Calculated properties

At the r²SCAN+rVV10 level, orthorhombic GeS shows a density of 4.12 g/cc, a ΔE vs. competing phases of 20 meV atom⁻¹ and an E$_{coh}$ of 3.85 eV/atom. When it is measured, the density is 4.24 g/cm³ (orthorhombic) and the cohesive energy is 715 kJ/mol, or 3.71 eV per atom (heats of formation).
At the r2SCAN meta-GGA level, Fe14 Ge1 Ti1 (Cmmm) shows a density of 7.79 g/cc, a ΔE vs. competing phases of 31 meV atom⁻¹, an E$_{coh}$ of 4.68 eV/atom and a total density of states (TDOS) at E$_{F}$ of 0.49 per eV per atom.
At the r²SCAN+rVV10 level, Cd2AuGaTe2S2 (Cm) shows a density of 5.83 g/cc, a ΔE vs. competing phases of 195 meV atom⁻¹ and an E$_{coh}$ of 2.96 eV/atom.
According to r²SCAN+U, Ga1 O5 V2 (P-1) has a density of 5.09 g/cc and a ΔE vs. competing phases of 1 meV atom⁻¹.
According to r2SCAN meta-GGA, LiSc2Rh3 (P-3m1) has a density of 7.38 g/cc, a ΔE vs. competing phases of 13 meV atom⁻¹, an E$_{coh}$ of 5.11 eV/atom and a total density of states (TDOS) at E$_{F}$ of 0.45 per eV per atom.
According to r²SCAN+rVV10, F56 I7 P1 Xe8 (I4) has a density of 4.26 g/cc, a ΔE vs. competing phases of 5 meV atom⁻¹ and an E$_{coh}$ of 2.36 eV/atom.
According to r2SCAN meta-GGA, DyPdGe (Imm2) has a density of 9.80 g/cc, a ΔE vs. competing phases of -53 meV atom⁻¹ and a total density of states (TDOS) at E$_{F}$ of 0.36 per eV per atom.
At the r2SCAN meta-GGA level, Ni3 Pd2 (R-3m) shows a density of 10.23 g/cc, a ΔE vs. competing phases of 77 meV atom⁻¹, an E$_{coh}$ of 4.35 eV/atom and a total density of states (TDOS) at E$_{F}$ of 0.74 per eV per atom.
At the r2SCAN meta-GGA level, Mg2 O7 V2 (C2/c) shows a density of 2.98 g/cc, a ΔE vs. competing phases of 9 meV atom⁻¹ and an E$_{coh}$ of 5.74 eV/atom. Measurements on Mg2 O7 V2 (triclinic, P-1) find a density of 3.26 g/cm³ (calculated from unit cell, X-ray).
At the r2SCAN meta-GGA level, FeZr24W7N48 (Cm) shows a density of 7.02 g/cc and an E$_{coh}$ of 6.71 eV/atom.
According to r²SCAN+rVV10, Be1 Cs2 F4 (Pnma) has a density of 4.50 g/cc, a ΔE vs. competing phases of -42 meV atom⁻¹ and an E$_{coh}$ of 4.65 eV/atom.
According to r2SCAN meta-GGA, Ca2 Mn1 Nd2 Ni1 O8 (P2$_{1}$) has a density of 5.88 g/cc and a ΔE vs. competing phases of 36 meV atom⁻¹.
At the r²SCAN+rVV10 level, Bi2GeO5 (Cmc21) shows a density of 8.24 g/cc, a ΔE vs. competing phases of -2 meV atom⁻¹ and an E$_{coh}$ of 4.48 eV/atom.
According to r2SCAN meta-GGA, LiAlSi (F-43m) has a density of 1.99 g/cc, a ΔE vs. competing phases of -102 meV atom⁻¹ and an E$_{coh}$ of 3.53 eV/atom.
According to r2SCAN meta-GGA, Ga2BiSb (I-42d) has a density of 6.42 g/cc, a ΔE vs. competing phases of 4 meV atom⁻¹, an E$_{coh}$ of 2.75 eV/atom and a total density of states (TDOS) at E$_{F}$ of 0.00 per eV per atom.
According to r²SCAN+rVV10, Co1 Ga1 La2 O6 (R-3) has a density of 7.40 g/cc, a ΔE vs. competing phases of -2 meV atom⁻¹ and an E$_{coh}$ of 6.17 eV/atom.
At the r²SCAN+rVV10 level, orthorhombic SiAs$_{2}$ shows a density of 4.23 g/cc, a ΔE vs. competing phases of -29 meV atom⁻¹ and an E$_{coh}$ of 3.75 eV/atom. Experimentally, SiAs2 (Pbam) has a density of 4.3 g/cm³.
At the r²SCAN+rVV10 level, LiTeBr4 (Cccm) shows a density of 4.33 g/cc, a ΔE vs. competing phases of 49 meV atom⁻¹, an E$_{coh}$ of 2.46 eV/atom and a total density of states (TDOS) at E$_{F}$ of 0.12 per eV per atom.
According to r2SCAN meta-GGA, B6 Ba6 Hf1 O18 Zn1 (R-3) has a density of 5.38 g/cc, a ΔE vs. competing phases of 23 meV atom⁻¹ and an E$_{coh}$ of 6.36 eV/atom.
At the r2SCAN meta-GGA level, AgPtTeO6 (C2/c) shows a density of 7.73 g/cc, a ΔE vs. competing phases of -11 meV atom⁻¹ and an E$_{coh}$ of 3.80 eV/atom.
According to r²SCAN+rVV10, Au6 In4 K1 (P-6m2) has a density of 11.69 g/cc, a ΔE vs. competing phases of 67 meV atom⁻¹, an E$_{coh}$ of 3.35 eV/atom and a total density of states (TDOS) at E$_{F}$ of 0.29 per eV per atom.
At the DFT (PBEsol) level, Ni4 Sn2 Sr1 (I4/mcm) shows a density of 7.99 g/cc, a ΔE vs. competing phases of -12 meV atom⁻¹ and a total density of states (TDOS) at E$_{F}$ of 0.67 per eV per atom.
At the r²SCAN+rVV10 level, B1 F5 Mg1 (C2/c) shows a density of 2.75 g/cc, a ΔE vs. competing phases of 17 meV atom⁻¹ and an E$_{coh}$ of 5.21 eV/atom.
At the r²SCAN+D4 level, Au3 Bi5 Sb1 (P31m) shows a density of 11.77 g/cc, a ΔE vs. competing phases of 21 meV atom⁻¹ and a total density of states (TDOS) at E$_{F}$ of 0.47 per eV per atom.